Computed values

* SiMe3(NMe2) adsorbed on Mo(110), with half a layer of O in threefold hollows (2×1), coverage 0.89 per nm², intact: r²SCAN+rVV10 distortion energy of the surface on adsorption 0.19 eV, ΔE_def of the adsorbate 0.33 eV, interaction energy between the distorted adsorbate and distorted surface -1.44 eV, non-local dispersion part of the adsorption energy -0.68 eV
* the gas-phase reaction Ti(OMe)3(OEt) → Ti(OMe)3 + OEt: a collision-limit estimate on r²SCAN-D4//PBE0-D3(BJ) (remark: not checked against measurements) common logarithm of an upper bound on the high-pressure-limit rate constant in s⁻¹ at 200 °C -22.0, common logarithm of an upper bound on the high-pressure-limit rate constant in s⁻¹ at 300 °C -14.4, common logarithm of an upper bound on the high-pressure-limit rate constant in s⁻¹ at 400 °C -9.0
* wurtzite Al0.75Sc0.25N with Mg on 4.17% of the cation sites and O on 4.17% of the anion sites, stress-free, one quasi-random Al34Sc12Mg2N46O2 cell, uniform polarization reversal through the layered hexagonal structure: DFT-LDA (remark: not checked against measurements) barrier height for polarization switching 75.8 meV per formula unit, energy of the switched state referenced to the as-built state, dopants staying on the same sites 9.2 meV per formula unit
* Si-terminated C54 TiSi2(010) with 8.0 O atoms per nm², deposited at random and annealed, mean of 2 samples, cut with its top layer 0.72 Å above the next (Ti) layer, 163 Å² surface cell, with a the shortest axis and c the longest: r2SCAN meta-GGA (remark: the bare face reconstructs in this cell) avg. Si-O bond length, deposit–substrate 1.66 Å, avg. Ti-O bond length, deposit–substrate 1.89 Å
* Si–N bond cleavage in the silicon nitride cluster model Si(NH₂)₃-NHSiH₃ by two HF molecules in aqueous solution, 3 further explicit waters, etchant at 1 mol/L, its parts already together, associative path: LC-ωPBE-D3(BJ)/SMD//B3LYP-D4 (remark: this method missed its lab check; probably overstates the barrier, as another protonated group would leave first; ωB97M-V's Si-N barriers are far below those from measured etch rates) effective activation Gibbs energy at 25 °C (maximum rise above the lowest preceding minimum, reactants included) 50.5 kJ mol⁻¹, log10 of the per-bond transition state theory rate in s⁻¹ at 25 °C with 1 M preformed etchant complex 4.0
* reaction Rh(cod)(Cp)* → Rh(cyclo[CH2CH2CHCHCH2CHCHCH])(Cp)* + H* on Rh(111) precovered with 3.8 NH per nm², 1.57 nm² cell, cod: 1,5-cyclooctadiene: rev-vdW-DF2 (remark: this method missed its lab check on clean surfaces' barriers; any barrier to entering the layer is left out) transition-state energy relative to the gas-phase reactant -0.34 eV
* Hf₀.₅Zr₀.₅O₂:Ge (6.25 cat%) in the monoclinic P21/c phase, clamped to the polar phase's (001) plane at +2% biaxial strain, in its own lowest orientation, one quasi-random Hf15Zr15Ge2O64 cell: r²SCAN+rVV10 V per cation 34.70 Å3, average biaxial film stress σ_f (compressive negative) 1.4 GPa
* Pt(111), with a quarter layer of O in fcc hollows (2×2): r²SCAN+rVV10 vacuum work function 5.89 eV
* a-In–Ga–Zn–O with cation ratio In:Ga:Zn = 3:1:2, In atom (bonded to 6 O; 3.51 Å from the defect) at an O vacancy holding one H (charge +1; as H on metal; the missing O was bonded to 3 In and 1 Zn; nearest metals Zn at 1.8 Å, In at 2.1 Å, In at 2.5 Å, In at 2.6 Å and Zn at 3.6 Å): LAK on r²SCAN geometries (remark: such values missed their lab check, which had only other elements; a learned potential made the glass) C_Q(¹¹⁵In) -81 MHz
* MnP-type NiSi, boron–vacancy defect pair (B_{Si}–V_{Si}), in the lowest form on its migration path: GGA-PBEsol (remark: a rival form or path lies close; not checked against measurements) algebraically smallest eigenvalue of P_ij, the elastic dipole tensor (positive if the crystal expands) -18.4 eV, middle principal value of the elastic dipole tensor P_ij (positive = expands the crystal) -13.3 eV, P_1 (elastic dipole principal values ordered P_1 ≥ P_2 ≥ P_3, positive for dilatation of the crystal) -7.7 eV
* a-InGaZnO₄ obtained at a quenching rate of 3 K ps⁻¹, O atom (bonded to 3 In and 1 Ga; 4.00 Å from the defect) at interstitial H (charge -1; as H on metal; nearest metals Ga at 1.7 Å, Zn at 1.9 Å, Ga at 2.4 Å, Ga at 2.6 Å and Ga at 3.2 Å): HSE06 on r²SCAN geometries (remark: such values missed their lab check; a learned potential made the glass; usually not the lowest form at this charge) ¹⁷O quadrupolar coupling constant C_Q -2.74 MHz
* Sn-doped m-HfO₂ (space group P21/c), 3.12 cat.% Sn, with uncompensated O vacancies at 1.56% of O sites, stress-free, one quasi-random Hf31SnO63 cell: HSE06 hybrid DFT (remark: not checked against measurements) shortest edge length of the pseudo-cubic unit cell 5.117 Å, middle pseudocubic lattice parameter 5.181 Å, largest pseudocubic lattice parameter 5.303 Å